Calculated properties

OH-terminated amorphous SiO₂ (4.1 OH nm⁻²), C atom (in a molecule with no bond to the surface; bonded to 3 H and C) of intact adsorbed HNEtMe, surface concentration Γ = 0.69 nm⁻²
functional: PBEsol ΔSCF on r²SCAN+rVV10 geometries
remark: its lab check passed, but had no case like this; one small patch, and a learned potential made the glass; the surface is metastable, as it has a lower form; at best metastable, as a reacted form is lower
C 1s BE (vs. E_vac of the adsorbate-free surface, one-point calibration to experiment): 290.08 eV

Rh(CH₂CHCH₂)₃ + TiCl₄ → Rh(CH₂CHCH₂)₂Cl + Ti(CH₂CHCH₂)Cl₃ (gas-phase ligand exchange)
functional: transition-state theory with Eckart tunneling on ωB97M-V//ωB97X-D3(BJ)
remark: not checked against measurements; part of the path wasn't followed, so the barrier may be higher; a lower saddle may exist
log10 of the bimolecular rate constant in cm³/(molecule·s) at 100 °C (high-pressure limit): -23.8
log10 of the bimolecular rate constant in cm³/(molecule·s) at 200 °C (high-pressure limit): -22.1
log10 of the bimolecular rate constant in cm³/(molecule·s) at 300 °C (high-pressure limit): -21.0
log10 of the bimolecular rate constant in cm³/(molecule·s) at 400 °C (high-pressure limit): -20.2

a-In–Ga–Zn–O with cation ratio In:Ga:Zn = 2:1:3, Zn atom (bonded to 4 O; 3.85 Å from the defect) at interstitial H (charge -1; as H on metal; nearest metals Ga at 1.6 Å, In at 2.1 Å, In at 2.9 Å, Zn at 3.4 Å and Ga at 3.7 Å)
functional: DFT (r2SCAN)
remark: such values missed their lab check; a learned potential made the glass; usually not the lowest form at this charge; includes a lasting rearrangement of the glass
⁶⁷Zn quadrupole coupling constant (C_Q): 21.3 MHz
quadrupole asymmetry parameter η: 0.30

H/Si(100)-(2×1) at 1 ML coverage (one H on each dimerized Si), band of the symmetric Si-O stretch of O bonded to C and Si (the higher in wavenumber of 2 such; one mode per cell) at the reacting site after the step Si-H* + SiPh(OMe)3 → Si-SiPh(OMe)2* + MeOH, supercell cross-section 1.2 nm²
functional: DFT-PBEsol
remark: not checked against measurements; the product may have lower forms
IR intensity per cell with the field normal to the surface: 0.7 km/mol

monoclinic ZrO2 (P21/c), Sr on Zr's site, charge -1, spin 1/2, about C1 symmetry, nucleus: Zr with 7 O at 2.05 to 2.26 Å, 6.83 Å from the atom with the most spin
functional: PBEsol on HSE06 geometries
remark: this charge is never the stable one
⁹¹Zr quadrupole coupling constant CQ: -21.7 MHz
Voronoi spin population of the atom: 0.000 electrons

amorphous Ga-Zn-O with Ga:Zn = 1:5, O atom (bonded to 4 Zn at 1.93 to 2.00 Å), no defects, quench #5
functional: r²SCAN with semicore states
remark: such values missed their lab check; a learned potential made the glass
oxygen-17 quadrupolar coupling C_Q: -1.83 MHz

polar orthorhombic (Pca21) ZrO2 with Er on 6.25% of the cation sites and compensating vacancies on 1.56% of the O sites, (001) film at +2% biaxial strain, one quasi-random Zr30Er2O63 cell, uniform polarization reversal with the polar and spacer layers swapping roles
functional: DFT (r2SCAN)
remark: not checked against measurements
energy of the switched state referenced to the as-built state, dopants staying on the same sites: 7.4 meV per formula unit
ferroelectric polarization Ps along c, half of the total reversal 2P_s: 37.3 μC/cm2

HfB₂ (#191), vacancy-mediated migration of vanadium, on the Hf sublattice, in a pair with one Hf vacancy
functional: optB86b-vdW on r²SCAN geometries
remark: not checked against measurements; may not be converged with the cell's size
Eb(solute–vacancy), with Eb > 0 for attraction: 0.32 eV

hafnon (HfSiO₄), pair made of a phosphorus dopant on a silicon site and a fluorine dopant on an oxygen site, charge +1, spin 1/2, about Cs symmetry, nucleus: O with 1 Si at 1.64 Å and 2 Hf at 2.13 to 2.28 Å, 2.78 Å from the atom with the most spin, mean of 2 alike
functional: hybrid DFT (HSE06)
remark: this charge is never the stable one
net p-electron spin within the atom's projector augmented-wave sphere: 0.037 electrons

oxygen vacancy in 1:1:1 amorphous In-Ga-Mg oxide (In:Ga:Mg cation ratio), average over sites
functional: HISS + transition-state theory with r²SCAN prefactors
remark: a learned potential made the glass; not checked against measurements
log10 of the vacancy hop rate (s⁻¹), lowest-barrier hop, charge state +2, 100 °C: 3.8
log10 of the vacancy hop rate (s⁻¹), lowest-barrier hop, charge state +2, 250 °C: 6.5
log10 of the vacancy hop rate (s⁻¹), lowest-barrier hop, charge state +2, 400 °C: 7.9

amorphous In-Ga-Zn oxide (In:Ga:Zn = 3:1:1), O atom (bonded to 2 In, 1 Ga and 1 Zn at 1.85 to 2.21 Å), defect-free, quenched sample 7
functional: r²SCAN with semicore states
remark: such values missed their lab check; a learned potential made the glass; the sign means little, as η is near 1
oxygen-17 quadrupolar coupling C_Q: 1.97 MHz

zinc-blende SiGe (#216), tantalum dopant on a silicon site, an ordered alloy, charge -1, spin 1, about Td symmetry, nucleus: Si with 4 Ge at 2.40 Å, 6.8 Å from the atom with the most spin, mean of 12 alike
functional: DD-PBE0 on HSE06 geometries
remark: the isotropic part lacks core polarization
²⁹Si isotropic hyperfine coupling constant: -1.33 MHz
A_dip(²⁹Si) (A∥ = A_iso + 2A_dip): -0.04 MHz

the reaction SiBr2I2* → SiBrI2* + Br* on Si/Ti-terminated C54-TiSi2(131) (axes a < b < c)
functional: rev-vdW-DF2
remark: it probably has a faster way to split; an earlier saddle may be higher; a reactant or product has no intact minimum
transition-state Si–Br bond length for the bond being broken: 3.73 Å
TS imaginary mode frequency with a frozen slab (absolute value): 31 cm⁻¹
Bader charge on the adsorbate in the transition state (net): -1.13 e

initially bare monoclinic HfO2(-111), after replacing 6.9 O per nm² by 2 Br each, removal of one surface atom as HfBr4(g), 1.31 nm² cell
functional: HSE06//r²SCAN+rVV10
remark: not checked against measurements; a rebuilt layer, which a real surface needn't reach; an upper bound
energy cost of removal at the easiest site found, with any ligands abstracted from the surface: -0.42 eV

N_O near the a-HfO₂/a-InGa₃Zn₂O₈ interface, 5.5 Å deep in the a-HfO₂ layer measured from interface 1, bonded to 4 Hf
functional: hybrid DFT (HSE06)
remark: one site in one model; includes a wider rearrangement of the stack; not converged with the cell's size; this method missed its lab check
vertical trap level ET − EV(a-InGa₃Zn₂O₈) for charge +5 → +4: 3.59 eV
E(q = +4, geometry of q = +5) − E(q = +4, relaxed geometry): 1.54 eV
vertical trap level ET − EV(a-InGa₃Zn₂O₈) for charge +4 → +5: 0.65 eV
E(q = +5, geometry of q = +4) − E(q = +5, relaxed geometry): 1.39 eV
mass-weighted distortion ΔQ (+5/+4): 4.7 amu^½ Å

wurtzite ZnO, pair made of a silicon dopant on a zinc site and a copper dopant on a zinc site, charge +2, spin 1/2, about C1 symmetry, nucleus: O with 1 Si at 1.64 Å and 2 Zn at 2.07 to 2.09 Å, 2.51 Å from the atom with the most spin
functional: PBEsol on HSE06 geometries
isotropic ¹⁷O HFCC: 2.99 MHz
A_dip(¹⁷O) (A∥ = A_iso + 2A_dip): -0.20 MHz
oxygen-17 quadrupole coupling constant (QCC): -2.84 MHz
Voronoi spin population of the atom: -0.001 electrons

amorphous In-Zn-O with In:Zn = 2:1, O atom (neighbours Zn at 1.99 Å (which has 4 O), In at 2.09 Å (5 O), In at 2.14 Å (5 O), In at 2.21 Å (6 O)), no defects, quench #6
functional: LAK ΔSCF on r²SCAN geometries
remark: not checked against measurements; a learned potential made the glass
O 1s core-level binding energy shift relative to the O average in the defect-free film: 0.06 eV

4H-SiC, gold interstitial, 4H polytype, charge +2, spin 1/2, about Cs symmetry, nucleus: Si with 4 C at 1.84 to 1.90 Å, 1 Au at 2.31 Å and 5 Si at 2.40 to 2.49 Å, part of the defect, 3.72 Å from the atom with the most spin
functional: r²SCAN on HSE06 geometries
Voronoi spin population of the atom: 0.021 electrons

β-ZrF₄(100) with one extra ZrF₄ unit, reaction Zr(N2H4)2* + 4 F* → ZrF4(N2H4)2(g) at the added Zr atom (originally bonded to 6 F), 1.54 nm^2 surface supercell
functional: RPBE//r²SCAN+rVV10
remark: not checked against measurements; a state may be metastable
etch product desorption energy: 0.20 eV

CH₃C(CH₂)NCH₂* → CH₃C(CH₂)NCH* + H* on the Ni/Si-terminated NiSi(010) surface (lattice parameters b < a < c)
functional: optB88-vdW//rev-vdW-DF2
remark: the same calculation in rev-vdW-DF2 missed its lab check
activation energy from the adsorbed reactant: 1.55 eV
ETS − E(gas-phase reactant): -1.88 eV

CH₃CH(CH₂)NCHCNC(CH₃)CH₃* → CH₃CH(CH)NCHCNC(CH₃)CH₃* + H* on Co/Si-terminated CoSi₂(110)
functional: rev-vdW-DF2
transition-state C–H bond length for the bond being broken: 1.65 Å
TS imaginary mode frequency with a frozen slab (absolute value): 727 cm⁻¹
Bader charge on the adsorbate in the transition state (net): -2.21 e
zero-point vibrational energy correction to the forward reaction barrier: -0.16 eV

conversion of [Sb(OH)₆]⁻ by C₂H₂O₄ into [Sb(C₂O₄)(OH)₄]⁻ plus 2 H₂O in aqueous solution, ligand, in any protonation state: oxalate
functional: LC-ωPBE-D3(BJ)/SMD//B3LYP-D4 with no outer waters
remark: not checked against measurements, and ωB97M-V/SMD's mean absolute error on binding constants is 9.3 log units
log_10 K (25 °C): 12.3

B-Nb₂O₅, copper interstitial
functional: hybrid DFT (HSE06)
remark: a lower state may be missing; a less sure level; may be too deep; less sure for a partly filled d or f shell; the host's gap is unsure; this method missed its lab check
(+1/0) charge transition level below the CBM: 0.04 eV

MoC (#187), interstitial iron (Feᵢ) diffusion
functional: DFT (r2SCAN)
Bader charge on Fe in the most stable configuration: -0.02 e
μ(Fe) in the lowest-energy state: 0 μ_B
ΔV_rel (ground state): 14.1 Å^3
shortest Fe-C distance in the lowest-energy state: 1.75 Å
shortest Fe-Mo distance in the lowest-energy state: 2.27 Å

homogeneous gas-phase step Ir(Me-amd)(CO)₂ + OH ⟶ Ir(CH₃NC(CH₂)NCH₃)(CO)₂ + H₂O, with Me-amd = N,N'-dimethylacetamidinate, Me-amd: N,N'-dimethylacetamidinate
functional: ωB97X-D3(BJ)
Hirshfeld charge q(Ir) in the first product: 0.07 e
distance between the newly bonded O and H atoms in the second product: 0.96 Å
Mayer bond order (MBO) of the newly formed O–H bond in the second product: 1.00
q(O) (Hirshfeld, second product): -0.33 e

bare GaN(10-10), C atom (bonded to O and Co, and to N of the surface) of intact adsorbed CoCp(CO)2, coverage 1.01 per nm²
functional: PBEsol ΔSCF on r²SCAN+rVV10 geometries
remark: its lab check passed, but had no case like this; less sure, as electrons probably drifted into a level that the hole pulls down
C 1s BE (vs. E_vac of the adsorbate-free surface, one-point calibration to experiment): 291.97 eV

H₂* + F* → HF* + H* at the (110) facet of RhAl terminated by both Al and Rh, with 9.9 F per nm² already preadsorbed, cell cross-section 1.01 nm^2
functional: harmonic transition-state theory on r²SCAN+rVV10//rev-vdW-DF2
remark: the same calculation in rev-vdW-DF2 missed its lab check on clean surfaces' barriers; the surface itself rearranges; it may split as it lands; the layer rearranges into a lower form than its reference; the layer has a lower arrangement that the search missed; the barrier may be too high, as the path starts above the reactants' lowest state; the search may have missed a lower arrangement of the layer; may include a further rebuilding of the surface; only an estimate, as no saddle converged
log10 of the forward rate coefficient in s⁻¹ per surface site at 200 °C, for unit coverages of the reactants: -3.1
log10 of the forward rate coefficient in s⁻¹ per surface site at 300 °C, for unit coverages of the reactants: -0.3
log10 of the forward rate coefficient in s⁻¹ per surface site at 400 °C, for unit coverages of the reactants: 1.6

reaction MoH2Cp2* + O* → MoH2(cyclo[CCHCHCHCH])(Cp)* + OH* on Mo(110)
functional: r²SCAN+rVV10//rev-vdW-DF2
remark: this method puts whole depositions too far uphill; an adsorbate's ring lies on the surface, and has nearly left its metal
reaction energy for separately adsorbed reactants and products: 0.32 eV

H interstitial near the amorphous Y₂O₃/amorphous SiO₂ interface, d = 3.9 Å from interface 1 into a-SiO₂, bonding: 1 O (q = +1), 1 Si (q = -1)
functional: DFT (r2SCAN)
remark: one site in one model; a metastable level in HSE06; its depth differs with its charge; the same calculation in HSE06 missed its lab check
0/-1 CTL referenced to the VBM of amorphous Y₂O₃: 1.55 eV

bare GaSb(110), etch step *Ga + *SbH2 + HBr(g) → *Ga-Br + SbH3(g) (HBr turning SbH2 into SbH3; once the site has reacted with 2 HBr), 1.58 nm² cell
functional: RPBE//r²SCAN+rVV10
remark: not checked against measurements; a higher saddle may lie on the way; the barrier may be largely the molecule's release from another site; the saddle covers only a later part of the step
barrier height ΔE‡ above the adsorbed pre-reaction complex: 0.65 eV
transition-state energy relative to the separated reactants: 0.62 eV

single interstitial Hf atom in a-WSi₂, largest-void insertion with ionic relaxation, mean of the per-site values
functional: DFT (r2SCAN)
remark: this method missed its lab check; a learned potential made the glass; single hops understate the barrier to diffusion
smallest single-jump activation barrier: 1.62 eV
dissolution energy at the saddle point of the lowest-barrier hop, relative to bulk Hf: 0.39 eV

Si2N2O (Cmc21), Cr on Si's site, charge 0, spin 1, about C1 symmetry, nucleus: Si with 1 O at 1.62 Å and 3 N at 1.71 to 1.73 Å, 2.98 Å from the atom with the most spin, mean of 3 alike
functional: PBEsol on HSE06 geometries
Voronoi spin population of the atom: 0.011 electrons